formula & space group & system & functional & remark & ΔEf [eV] \\
\hline
MnNiF4 & Cmmm, #65 & V_F⁰ center (next to 1 Mn and 2 Ni), 24 atoms per supercell, pure elements as reference & PBEsol & not the ground state & 4.01 \\
Ga3Al3N5P & P3m1, #156 & V_N⁰ center (site 5 of 5), 36 atoms per supercell, pure elements as reference & PBEsol & - & 3.38 \\
Ba3AlAs3 & Cmce, #64 & Cu_i⁰ center, 28 atoms per supercell, pure elements as reference & PBEsol+D3(BJ) & doubtful: it includes the strain energy of another functional's geometry & 1.02 \\
ordered SnS1.5Te0.5 & P3m1, #156 & V_S⁰ center (site 1 of 3), 24 atoms per supercell, pure elements as reference & r²SCAN+rVV10 & doubtful: it includes the strain energy of another functional's geometry & 2.03 \\
BN & I-4m2, #119 & V_N⁰ center, in-plane strain: -2% biaxial, plane: (001), cell size: 32 atoms, μ_N at the N-rich limit & LDA & doubtful: it includes the strain energy of another functional's geometry & 8.19 \\
Zr6CN5 & P2/m, #10 & V_Zr⁰ center (site 3 of 4), 24 atoms per supercell, pure elements as reference & r2SCAN & doubtful: it includes the strain energy of another functional's geometry & 4.04 \\
ScSi2NbO8 & I-4m2, #119 & Nb_Si⁰ center (site 1 of 2), 36 atoms per supercell, pure elements as reference & PBEsol & - & 2.99 \\
TiNb2Al9 & C2/m, #12 & V_Al⁰ center (site 4 of 4), 24 atoms per supercell, pure elements as reference & LDA & - & 2.56 \\
Bi3SbTe6 & Cm, #8 & Bi_Te⁰ center (site 4 of 6), 30 atoms per supercell, pure elements as reference & MACE-MPA-0+D3(BJ) (machine-learned potential) & - & 0.54 \\
Sr4Bi3 & I-43d, #220 & V_Sr⁰ center, Sr-rich case, periodic cell with 28 atoms & BLYP & - & 2.99 \\
SnSi2Ge3 & P3m1, #156 & Sn_i⁰ center, 24 atoms per supercell, pure elements as reference & RPBE & doubtful: it includes the strain energy of another functional's geometry & 3.18 \\
Fe3Co2Ni & Cmmm, #65 & Fe_Co⁰ center, 24 atoms per supercell, pure elements as reference & PBE & - & 0.04 \\
WC-type MoC & - & N_i⁰ center, Mo-rich case, periodic cell with 36 atoms & r²SCAN+rVV10+SOC & doubtful: it includes the strain energy of another functional's geometry & 3.21 \\
In2AlN3 & Cmc21 & neutral In vacancy (site 2 of 2), 24-atom cell, from the pure elements & MACE-MPA-0 (machine-learned potential) & - & 5.52 \\
NiSi3P4 & I-42m, #121 & P_i⁰ center, 32 atoms per supercell, pure elements as reference & WC & doubtful: it includes the strain energy of another functional's geometry & 2.73 \\
ordered MoS0.75Se1.25 & P3m1, #156 & V_S⁰ center (site 3 of 3), 36 atoms per supercell, pure elements as reference & r2SCAN & doubtful: it includes the strain energy of another functional's geometry & 3.23 \\
MgCd2Zn3O6 & C2, #5 & Cd_i⁰ center, 36 atoms per supercell, pure elements as reference & PBE+D3(BJ) & doubtful: it includes the strain energy of another functional's geometry & 2.29 \\
CoAl2 & P-3m1, #164 & Al_Co⁰ center, Al-rich case, periodic cell with 27 atoms & PBEsol & - & -0.24 \\
ordered Si0.125Ge0.875 & Cm, #8 & Ge_i⁰ center, Si-rich case, periodic cell with 32 atoms & PBEsol & doubtful: it includes the strain energy of another functional's geometry & 2.20 \\
TiRuIrAl & P4mm, #99 & Ti_Al⁰ center, 32 atoms per supercell, pure elements as reference & PBEsol & - & 0.50 \\
Ba2LaNbO6 & C2/m & neutral O interstitial, 30-atom cell, from the pure elements & MACE-MPA-0 (machine-learned potential) & - & 0.43 \\
LiInTe2 & P3m1, #156 & In_Te⁰ center (next to 3 In and 1 Li), 36 atoms per supercell, pure elements as reference & PBEsol & - & 1.75 \\
MgO2 & Pa-3 & neutral Li interstitial, 24-atom cell, Mg-rich & MACE-MPA-0 (machine-learned potential) & - & -0.59 \\
Ga4TeSeS2 & - & Ga_Te⁰ center in a sheet, 32 atoms per supercell, pure elements as reference & vdW-DF-C09 & doubtful: it includes the strain energy of another functional's geometry & 1.89 \\
TiTa2Nb2N5 & I4/mmm, #139 & V_N⁰ center (next to 1 Nb, 4 Ta and 1 Ti), 50 atoms per supercell, pure elements as reference & PBEsol & - & 1.14 \\
Nb4VSe8 & P63/mmc, #194 & neutral vanadium-on-niobium antisite defect (site 2 of 2), 26 atoms per supercell, pure elements as reference & MACE-MPA-0 (machine-learned potential) & - & 0.82 \\
HfZr2TiN4 & R3m, #160 & V_Ti⁰ center, 32 atoms per supercell, pure elements as reference & PBE & doubtful: it includes the strain energy of another functional's geometry & 2.86 \\
Ga3PO7 & R3m & neutral O interstitial, 33-atom cell, from the pure elements & rSCAN & doubtful: it includes the strain energy of another functional's geometry & 2.30 \\
LiAsSe2 & C2/m, #12 & V_Li⁰ center, 32 atoms per supercell, pure elements as reference & PET-OMAD-S (machine-learned potential) & - & 2.67 \\
NbMoAl10 & R-3 & neutral Mo vacancy, 48-atom cell, from the pure elements & PET-OMAD-S (machine-learned potential) & - & 2.97 \\
YPtBi & F-43m, #216 & Bi_i⁰ center, 24 atoms per supercell, pure elements as reference & r²SCAN+rVV10 & doubtful & 4.28 \\
RbSn2AsBr2 & P-6m2 & neutral Sn vacancy, 24-atom cell, from the pure elements & PW91 & doubtful: it includes the strain energy of another functional's geometry & -0.04 \\